Task: estimate the DFT-r2SCAN result for Ti5MnCo6 (Cmmm).
Answer: total magnetic moment per atom 0.72 μ_B/atom

Task: estimate the DFT-HSE06 result for monoclinic zinc tungsten oxide.
Answer: total magnetic moment per atom 0.00 μ_B/atom